First-principles data

Zr3GeO (space group Cmcm) by r2SCAN → atomic volume 16.8 Å^3/atom
CsH$_3$Cu$_2$S$_2$O$_{10}$ (space group C2/m) by r2SCAN → atomic volume 12.5 Å^3/atom